Within DFT (PBEsol), AgBGe in P6₃/mmc is found to have a ρ_calc of 7.220 g/cc, an average nearest-neighbour interatomic distance of 2.316 Å, a unit-cell edge length a of 3.517 Å, a c lattice constant of 8.213 Å and a ⟨d⟩ from the Ge site to its 3 NNs of 2.031 Å.
ZrSnS₂Se₂ in P-3m1 was studied in PBE+D3(BJ), where its ρ_calc equals 5.135 g/cc, its average nearest-neighbour interatomic distance equals 2.636 Å, its unit-cell edge length a equals 3.704 Å, its c lattice constant equals 11.76 Å and its ⟨d⟩ from the Sn site to its 6 NNs equals 2.593 Å.
RbKCd₂F₆ in Fm-3m was studied in r2SCAN meta-GGA, where its ρ_calc equals 4.475 g/cc, its average nearest-neighbour interatomic distance equals 2.390 Å, its unit-cell edge length a equals 8.827 Å and its ⟨d⟩ from the Cd site to its 6 NNs equals 2.207 Å.
Li₃Cu₅ in P3m1 was studied in DFT (PBE), where its ρ_calc equals 5.436 g/cc, its average nearest-neighbour interatomic distance equals 2.592 Å, its unit-cell edge length a equals 2.622 Å, its c lattice constant equals 17.37 Å and its ⟨d⟩ from the Cu site to its 12 NNs equals 2.606 Å.
Within DFT (PBE), Mg₄HfSnO₈ in P2/m is found to have a ρ_calc of 5.380 g/cc, an average nearest-neighbour interatomic distance of 2.049 Å, a unit-cell edge length a of 5.198 Å, a cell parameter along the b axis of 3.110 Å, a c lattice constant of 9.973 Å and a β (conventional cell) of 90.48 °.
Ca₂ZrSnO₆ in P4/mmm was studied in DFT (PBEsol), where its ρ_calc equals 4.788 g/cc, its average nearest-neighbour interatomic distance equals 2.184 Å, its unit-cell edge length a equals 4.072 Å, its c lattice constant equals 8.076 Å and its ⟨d⟩ from the Ca site to its 12 NNs equals 2.871 Å.
Experiment gives NiAl (Pm-3m) a density of 5.9 g/cm³ (298 K). NiAl (nickel monoaluminide) in Pnma was studied in DFT (PBE), where its ρ_calc equals 5.767 g/cc, its average nearest-neighbour interatomic distance equals 2.470 Å, its unit-cell edge length a equals 4.743 Å, its cell parameter along the b axis equals 4.151 Å, its c lattice constant equals 5.012 Å and its ⟨d⟩ from the Al site to its 6 NNs equals 2.523 Å.
In the lab, VN (B1 rock-salt, Fm-3m) shows a density of 6.102 g/cm³ (calculated from X-ray lattice constant). Within DFT (PBE), VN (vanadium nitride) in P6₃/mmc is found to have a ρ_calc of 6.203 g/cc, an average nearest-neighbour interatomic distance of 2.069 Å, a unit-cell edge length a of 2.752 Å, a c lattice constant of 5.301 Å and a shortest interatomic distance involving V of 2.069 Å.
Within DFT (PBE), CaSrHf₂O₆ in Pmm2 is found to have a ρ_calc of 6.743 g/cc, an average nearest-neighbour interatomic distance of 2.143 Å, a unit-cell edge length a of 4.116 Å, a cell parameter along the b axis of 8.233 Å, a c lattice constant of 4.219 Å and a ⟨d⟩ from the Ca site to its 12 NNs of 2.917 Å.
Within rVV10, MgGe₂SiO₅ in P3m1 is found to have a ρ_calc of 3.804 g/cc, an average nearest-neighbour interatomic distance of 1.936 Å, a unit-cell edge length a of 3.014 Å, a c lattice constant of 15.40 Å and a ⟨d⟩ from the Si site to its 6 NNs of 1.930 Å.
WSSe in P-6m2 was studied in PBE+D3(BJ), where its ρ_calc equals 8.780 g/cc, its average nearest-neighbour interatomic distance equals 2.473 Å, its unit-cell edge length a equals 3.214 Å, its c lattice constant equals 12.46 Å and its ⟨d⟩ from the W site to its 6 NNs equals 2.473 Å.
Sc2GaAl2As5 in Imm2 was studied in DFT (PBEsol), where its ρ_calc equals 3.959 g/cc, its average nearest-neighbour interatomic distance equals 2.491 Å, its unit-cell edge length a equals 4.061 Å, its cell parameter along the b axis equals 21.25 Å, its c lattice constant equals 5.719 Å and its ⟨d⟩ from the As site to its 4 NNs equals 2.527 Å.
Measurements on LiGaS2 (Pna21) find a density of 2.94 g/cm³ (calculated X-ray density). Within DFT (PBEsol), LiGaS₂ (lithium thiogallate) in Pca2₁ is found to have a ρ_calc of 2.861 g/cc, an average nearest-neighbour interatomic distance of 2.271 Å, a unit-cell edge length a of 6.552 Å, a cell parameter along the b axis of 8.119 Å and a c lattice constant of 6.144 Å.
Experiment gives TiAl3 (I4/mmm) a density of 3.36 g/cm³. Within DFT (PBEsol), TiAl3 in P4/mmm is found to have a ρ_calc of 3.313 g/cc, an average nearest-neighbour interatomic distance of 2.776 Å, a unit-cell edge length a of 2.776 Å, a c lattice constant of 8.381 Å and a ⟨d⟩ from the Ti site to its 12 NNs of 2.806 Å.
Experiment gives SnO2 (cassiterite, P42/mnm) a density of 7 g/cm³ (synthetic). Within PBE+D3(BJ), SnO₂ (tin dioxide) in P6₃mc is found to have a ρ_calc of 6.285 g/cc, an average nearest-neighbour interatomic distance of 2.117 Å, a unit-cell edge length a of 3.232 Å, a c lattice constant of 8.804 Å and a ⟨d⟩ from the O site to its 3 NNs of 2.118 Å.
WNbO₄ in Cmmm was studied in DFT (PBE), where its ρ_calc equals 8.144 g/cc, its average nearest-neighbour interatomic distance equals 2.006 Å, its unit-cell edge length a equals 7.020 Å, its cell parameter along the b axis equals 7.086 Å, its c lattice constant equals 2.794 Å and its ⟨d⟩ from the Nb site to its 6 NNs equals 2.068 Å.